First-principles data

compound	symmetry	functional	excited-electron lifetime at 2 eV from one-shot GW [fs]	electron λ_inel (2 eV, G₀W₀) [nm]	electron λ_inel (5 eV, G₀W₀) [nm]	τh at 2 eV (G₀W₀) [fs]	G0W0 hole inelastic mean free path at 2 eV [nm]
As4 Te1 Th5	No. 12	G0W0@r2SCAN	5.8	0.4	0.3	9.4	3.0
AuBi2	Pa-3	G0W0@r2SCAN	9.2	4.5	1.3	6.2	4.0
MgZrSb	I4/mmm	G0W0@r2SCAN	6.2	2.5	1.0	7.0	3.2
AuZn3	Pm-3n	G0W0@r2SCAN	18.5	13.5	3.06	12.3	7.9